Simulation summary

When Sn3C3Pb2 (R3m) is calculated with r2SCAN, the mean density of states in a window of roughly ±0.4 eV centred on E_F is 0.269 states/eV per atom and the maximum zone-centre phonon frequency ω_max of the modelled cell is 1406 cm-1. When Ti2CdC (No. 8) is calculated with vdW-DF-C09, the mean density of states in a window of roughly ±0.4 eV centred on E_F is 0.676 states/eV per atom. When PtIr2Hf (No. 65) is calculated with optB88-vdW, the mean density of states in a window of roughly ±0.4 eV centred on E_F is 0.561 states/eV per atom. When CoMnTbSi2 (No. 119) is calculated with PBEsol, the mean density of states in a window of roughly ±0.4 eV centred on E_F is 1.811 states/eV per atom, the spin polarization around the Fermi energy is -72.76 %, the maximum zone-centre phonon frequency ω_max of the modelled cell is 425.9 cm-1, the largest atomic spin magnetic moment is 5.954 Bohr magnetons and the alloy formation enthalpy from the I4/mmm parent compounds TbMn2Si2 and TbCo2Si2 is 28.54 meV per atom. When TaSn3S5Te3 (Pm) is calculated with rVV10, the mean density of states in a window of roughly ±0.4 eV centred on E_F is 0.305 states/eV per atom, the isotropic shear modulus μ (Hill approximation) is 13.31 GPa, the Hill-averaged Young's modulus is 34.51 GPa, the maximum zone-centre phonon frequency ω_max of the modelled cell is 359.6 cm-1 and the polycrystalline Poisson's ratio ν (Hill average) is 0.297. When Cr2TiNbHf2N6 (C2) is calculated with LDA, the mean density of states in a window of roughly ±0.4 eV centred on E_F is 0.459 states/eV per atom, the spin polarization around the Fermi energy is -1.76 % and the largest atomic spin magnetic moment is 2.129 Bohr magnetons. We ran PBEsol on Sr3TiAl2O9 (P-3m1) (-1% biaxial strain in the (0001) plane) and found that its mean density of states in a window of roughly ±0.4 eV centred on E_F is 0.556 states/eV per atom, its strain energy is 2.349 meV per atom and its avg. in-plane stress (+ = tension) is -3.452 GPa. We ran vdW-DF-cx on In5Mg3Ni4 (No. 215) and found that its mean density of states in a window of roughly ±0.4 eV centred on E_F is 0.528 states/eV per atom. When Ba2Br5 (Ibam) (-0.75% biaxial strain in the (001) plane) is calculated with vdW-DF-cx, the mean density of states in a window of roughly ±0.4 eV centred on E_F is 0.229 states/eV per atom. When Hf3Sc5In (Imm2) is calculated with r2SCAN, the mean density of states in a window of roughly ±0.4 eV centred on E_F is 1.326 states/eV per atom, the maximum zone-centre phonon frequency ω_max of the modelled cell is 209.3 cm-1 and the alloy formation enthalpy from the I4/mmm parent compounds Sc8In and Hf8In is 54.45 meV per atom. We ran HISS on AgMo4 (No. 2) and found that its mean density of states in a window of roughly ±0.4 eV centred on E_F is 0.674 states/eV per atom. We ran WC on Hf2TaV3N6 (R32) (on the lattice of Hf2TaNb3N6) and found that its mean density of states in a window of roughly ±0.4 eV centred on E_F is 0.489 states/eV per atom.